Simulation summary

## KCrBr3 [Pnma]
r2SCAN results
electron effective mass m*: 1.27 m_0

## M'-dysprosium tantalate
r2SCAN results
electron effective mass m*: 1.87 m_0

## V2O5 [C2/m]
r2SCAN+rVV10 results
electron effective mass m*: 3.96 m_0

## hexagonal manganese(II) oxide [P6_3/mmc, no. 194]
r2SCAN+U results
electron effective mass m*: 0.35 m_0